First-principles data

According to r2SCAN, a neutral In-on-Sc antisite (site 1 of 2) in Sc4InGeC2 (space group P-6m2) (32-atom cell, from the pure elements) has an E_form of 2.5 eV.
At the PET-OMat-S (machine-learned potential) level, a neutral Sn antisite on the Si site (site 5 of 12) in Sn₃GeSi₁₂ (space group Cm) (relative to the pure elements, supercell of 32 atoms) shows an E_form of 0.7 eV.
At the r2SCAN+SOC level, a neutral native Ag interstitial in SrAg₆Zn₆ (space group C2/m) (relative to the pure elements, supercell of 26 atoms) shows an E_form of 1.9 eV.
According to HSE06, a neutral Si vacancy in ZrFe₁₀Si₂ (space group C2/m) (relative to the pure elements, supercell of 26 atoms) (remark: doubtful: it includes the strain energy of another functional's geometry) has an E_form of 3.1 eV.
According to rev-vdW-DF2, a neutral Si antisite on the Ge site (14-fold site) in Ta₂WGe₃Si₃ (space group C2) (relative to the pure elements, supercell of 27 atoms) (remark: doubtful: it includes the strain energy of another functional's geometry) has an E_form of -0.6 eV.
According to LDA, a neutral O interstitial defect in Rb₄AuBr₃ (space group Cmmm) (relative to the pure elements, supercell of 32 atoms) (remark: doubtful: it includes the strain energy of another functional's geometry) has an E_form of -1.7 eV.
According to HSE06, a neutral Ga vacancy (site 1 of 3) in GaAlAs₂ (space group P3m1) (relative to the pure elements, supercell of 48 atoms) (remark: doubtful: it includes the strain energy of another functional's geometry) has an E_form of 4.2 eV.
At the optB86b-vdW level, a neutral native Si interstitial in LaV₂Si₂C (space group P4/mmm) (relative to the pure elements, supercell of 24 atoms) (remark: doubtful: it includes the strain energy of another functional's geometry) shows an E_form of 4.6 eV.
According to r2SCAN+SOC, a neutral H interstitial defect in CsRb₂Ag₃Bi₂ (space group R-3m) (relative to the pure elements, supercell of 32 atoms) (remark: doubtful: it includes the strain energy of another functional's geometry) has an E_form of 0.9 eV.
According to PET-OMat-S (machine-learned potential), a neutral Zn vacancy in VPd₉Zn₂ (space group P4/mmm) (relative to the pure elements, supercell of 48 atoms) has an E_form of 2.4 eV.
At the HSE06 level, a neutral Pd vacancy (site 4 of 4) in Pd₁₃Tl₉ (space group P-3m1) (44-atom supercell, Tl-rich conditions) (remark: doubtful: it includes the strain energy of another functional's geometry) shows an E_form of 0.1 eV.
At the optB88-vdW level, a neutral N interstitial defect in Nb₂Ge (space group I4/mcm) (24-atom supercell, Nb-rich conditions) (remark: doubtful: it includes the strain energy of another functional's geometry) shows an E_form of -1.1 eV.
According to r2SCAN, a neutral Ta-on-Ni antisite in Ta2Pd9Ni (space group P4/mmm) (48-atom cell, from the pure elements) has an E_form of -0.7 eV.
According to PBEsol, a neutral Se vacancy (site 2 of 3) in Cd₂SSe (space group Pm) (relative to the pure elements, supercell of 24 atoms) has an E_form of 2.6 eV.
At the PBEsol level, a neutral F vacancy (5-fold site) in Rb2CuF5 (space group P4/mmm) (32-atom cell, from the pure elements) shows an E_form of 1.8 eV.
According to PBEsol, a neutral H interstitial defect in V₆WMo (space group Amm2) (relative to the pure elements, supercell of 32 atoms) has an E_form of -0.3 eV.
According to optB88-vdW, a neutral Pb vacancy (site 2 of 3) in Pb₃CdSn₃Te₇ (space group P1) (relative to the pure elements, supercell of 28 atoms) (remark: doubtful: it includes the strain energy of another functional's geometry) has an E_form of 1.3 eV.
At the PET-OMat-S (machine-learned potential) level, a neutral Sc vacancy in ScIn (space group P4/mmm) (32-atom supercell, Sc-rich conditions) shows an E_form of 1.4 eV.
At the r2SCAN+rVV10 level, a neutral Sr-on-Ca antisite in SrCaNI (space group R3m) (28-atom cell, from the pure elements) shows an E_form of 0.2 eV.
At the PET-OMat-S (machine-learned potential) level, a neutral B antisite on the Ni site in HfNi₂B₂ (space group I4/mmm) (relative to the pure elements, supercell of 25 atoms) shows an E_form of 1.2 eV.
At the SevenNet-0 (machine-learned potential) level, a neutral O interstitial defect in Au₂CuIn₂Sn (space group R3m) (relative to the pure elements, supercell of 24 atoms) shows an E_form of -1.6 eV.
According to r2SCAN, a neutral vanadium vacancy in KAg₂VO₄ (space group I-42m) (relative to the pure elements, supercell of 32 atoms) has an E_form of 14.1 eV.
According to SG4, a neutral Ga antisite on the In site (site 4 of 7) in In₇GaP₇Sb (space group Cm) (relative to the pure elements, supercell of 32 atoms) (remark: doubtful: it includes the strain energy of another functional's geometry) has an E_form of -0.4 eV.
At the r2SCAN level, a neutral Zn-on-La antisite in La2ZnGe (space group Fm-3m) (32-atom cell, from the pure elements) shows an E_form of 1.2 eV.
At the r2SCAN level, a neutral Si vacancy (site 7 of 8) in SnGe₅Si₈ (space group Cm) (relative to the pure elements, supercell of 28 atoms) shows an E_form of 2.9 eV.
According to r2SCAN, a neutral Hf vacancy (site 2 of 3) in Hf₃Zr₃CN₅ (space group Pmm2) (relative to the pure elements, supercell of 24 atoms) (remark: doubtful) has an E_form of 3.9 eV.
According to rVV10, a neutral Te antisite on the Co site (next to 2 Br and 4 Te) in Co₂Te₂ClBr (space group Pmm2) (relative to the pure elements, supercell of 24 atoms) has an E_form of 1.4 eV.
At the BLYP level, a neutral native Cd interstitial in BaCaCdSb₂ (space group Cmc2₁) (relative to the pure elements, supercell of 30 atoms) (remark: doubtful: it includes the strain energy of another functional's geometry) shows an E_form of 1.5 eV.
At the WC level, a neutral Li interstitial defect in Sr₂MgS₃ (space group P-3m1) (relative to the pure elements, supercell of 24 atoms) (remark: doubtful: it includes the strain energy of another functional's geometry) shows an E_form of 1.4 eV.
According to PET-MAD-S 1.6 (machine-learned potential), a neutral Mo vacancy (next to 6 Mo and 2 W) in WMo₈ (space group I4/mmm) (27-atom supercell, W-rich conditions) has an E_form of 2.8 eV.
According to PBEsol, a neutral Zn vacancy (next to 8 La) in CaLa₂Zn₃ (space group P4/mmm) (relative to the pure elements, supercell of 24 atoms) has an E_form of 1.0 eV.
According to r2SCAN+rVV10+SOC, a neutral Al interstitial in In2AlTe4 (space group I-42m) (28-atom cell, from the pure elements) (remark: doubtful: it includes the strain energy of another functional's geometry) has an E_form of 1.3 eV.